DFT results

## Au3 Ca2 Ga2 Pd1 (space group P3m1)
MACE-MPA-0 (machine-learned potential) results
lowest ω_opt(Γ) (< 0 if imaginary): 45.09 cm⁻¹

## Ag1 Na1 Se1 (space group Cmme)
DFT (PBEsol) results
lowest ω_opt(Γ) (< 0 if imaginary): 38.93 cm⁻¹

## C10H8Br2Cl2N2Pt (space group P-1), at 2 GPa
r2SCAN+D3(BJ) results
lowest ω_opt(Γ) (< 0 if imaginary): 47.75 cm⁻¹

## Ca2 Co1 Cu2 O2 S2 (space group I4/mmm)
MACE-MPA-0 (machine-learned potential) results
remark: doubtful: it relaxed to a cell whose proportions differ from the given one's by over 8%
lowest ω_opt(Γ) (< 0 if imaginary): 64.21 cm⁻¹

## C₂₀H₁₂N₄S₄ (space group C2/c), under 2 GPa
r2SCAN+D3(BJ) results
lowest ω_opt(Γ) (< 0 if imaginary): 34.44 cm⁻¹

## Se1 Sn1 Te4 Zn4 (space group I4/mmm)
PET-MAD-S 1.6 (machine-learned potential) results
lowest ω_opt(Γ) (< 0 if imaginary): -60.26 cm⁻¹

## Ti3MoCo2Cu2 (space group P4mm)
EAM (force field) results
lowest ω_opt(Γ) (< 0 if imaginary): 35.46 cm⁻¹

## Al3 Cu5 Pt4 (space group P3m1)
EAM (force field) results
lowest ω_opt(Γ) (< 0 if imaginary): 28.82 cm⁻¹

## TaCuAl (space group Imma)
HSE06 hybrid DFT results
lowest ω_opt(Γ) (< 0 if imaginary): 116.8 cm⁻¹

## Be2 Br3 I1 (space group Cm)
MACE-MPA-0+D3(BJ) (machine-learned potential) results
lowest ω_opt(Γ) (< 0 if imaginary): 48.04 cm⁻¹

## Ag2 Al4 Ni1 (space group R3̄m)
HSE06 hybrid DFT results
lowest ω_opt(Γ) (< 0 if imaginary): 48.16 cm⁻¹

## Hf3Ga2 (space group P4/mbm)
SevenNet-l3i5 (machine-learned potential) results
lowest ω_opt(Γ) (< 0 if imaginary): 65.14 cm⁻¹

## As2 O1 Pb4 (space group I4mm)
DFT-LDA results
lowest ω_opt(Γ) (< 0 if imaginary): -48.63 cm⁻¹

## Br1 In1 (space group Cmcm), -3% (010) biaxial strain
PET-OMAD-S+D3(BJ) (machine-learned potential) results
lowest ω_opt(Γ) (< 0 if imaginary): 28.41 cm⁻¹

## Pb3 Si13 (space group R3m)
PET-OMat-S (machine-learned potential) results
lowest ω_opt(Γ) (< 0 if imaginary): 22.73 cm⁻¹

## C1 Co2 Mg1 Rh1 (space group P4/mmm)
DFT (PBEsol) results
lowest ω_opt(Γ) (< 0 if imaginary): 116.4 cm⁻¹

## As3 B1 In3 N1 (space group Cm)
PET-MAD-S 1.6 (machine-learned potential) results
lowest ω_opt(Γ) (< 0 if imaginary): 36.94 cm⁻¹

## B1 Sn3 Ti5 (space group P6₃/mcm)
SevenNet-0 (machine-learned potential) results
lowest ω_opt(Γ) (< 0 if imaginary): -208.0 cm⁻¹

## Co4 Nb1 Ru2 Ta1 (space group Pmm2)
MACE-MPA-0 (machine-learned potential) results
lowest ω_opt(Γ) (< 0 if imaginary): 102.0 cm⁻¹

## Ca4 Cl1 P1 Se2 (space group I4/mmm)
MACE-MPA-0 (machine-learned potential) results
lowest ω_opt(Γ) (< 0 if imaginary): 87.84 cm⁻¹

## Ag2 Ni7 (space group P6̄2m)
r2SCAN meta-GGA results
lowest ω_opt(Γ) (< 0 if imaginary): 35.19 cm⁻¹

## Co2 Fe9 Ni1 (space group P4/mmm)
DFT-LDA results
lowest ω_opt(Γ) (< 0 if imaginary): 153.1 cm⁻¹

## YbAg2 (space group Fd-3m)
PET-OMat-S (machine-learned potential) results
lowest ω_opt(Γ) (< 0 if imaginary): 23.41 cm⁻¹

## Al1 C1 Cr1 Ti1 (space group P3̄m1)
PET-OMat-S (machine-learned potential) results
lowest ω_opt(Γ) (< 0 if imaginary): 97.81 cm⁻¹

## C1 Li1 Ti2 (space group R3̄m)
PET-OMat-S (machine-learned potential) results
lowest ω_opt(Γ) (< 0 if imaginary): 118.8 cm⁻¹

## C₉H₅F₃MoO₃ (space group P1), under 8 GPa
HSE06+D3(BJ) results
lowest ω_opt(Γ) (< 0 if imaginary): 61.46 cm⁻¹

## Nb1 Tl1 Zn2 (space group P4/mmm)
DFT (PBEsol) results
lowest ω_opt(Γ) (< 0 if imaginary): 102.9 cm⁻¹

## Bi1 Ce1 O1 Ru1 (space group P4/nmm)
DFT (PBEsol) results
lowest ω_opt(Γ) (< 0 if imaginary): 55.24 cm⁻¹

## HfTa (space group Pm-3m), -0.75% biaxial strain in the (001) plane
PET-OMAD-S (machine-learned potential) results
lowest ω_opt(Γ) (< 0 if imaginary): 139.6 cm⁻¹

## Ag3 Pt1 (space group Pm3̄m)
r2SCAN meta-GGA results
lowest ω_opt(Γ) (< 0 if imaginary): 111.0 cm⁻¹

## Ba2 Ir1 Pt1 Sb2 (space group P6̄m2)
r2SCAN meta-GGA results
lowest ω_opt(Γ) (< 0 if imaginary): 38.78 cm⁻¹

## Cu6 Ni1 (space group R3̄)
HSE06 hybrid DFT results
lowest ω_opt(Γ) (< 0 if imaginary): 138.2 cm⁻¹